First-principles data

Mo4N3 (Imm2, orthorhombic), Mg in dilute solid solution; DFT (r2SCAN); E_sol(Mg): -0.33 eV; enthalpy of dissolution per Mg atom at saturation: 1.75 eV; Mg solute misfit volume ΔV: 0.3 Å^3